Simulation summary

Calculations on bis(ethylcyclopentadienyl)ruthenium adsorbed on a full inhibitor layer of acetic acid (bound by AcOH + OH* → C2H3O2* + H2O; 3.4 per nm²), less one molecule per cell, on amorphous SiO2 surface bearing 4.1 OH groups per nm² (1.45 nm² supercell) with rev-vdW-DF2//r2SCAN+rVV10 (remark: not checked against measurements; one patch of a glass that a learned potential made; the slab has a lower form) yield a molecular adsorption energy (negative if bound) of -0.69 eV.
Calculations on tetrakis(dimethylamido)hafnium adsorbed on a full inhibitor layer of hexamethyldisilazane (bound by SiMe3(NHSiMe3) + H* → SiC3H9* + SiC3H11N; 2.5 per nm²), less one molecule per cell, on amorphous HfO2 with 6.7 OH per nm² (1.19 nm² cell) with r2SCAN+rVV10 (remark: not checked against measurements; one patch of a glass that a learned potential made) yield a molecular adsorption energy (negative if bound) of -1.03 eV.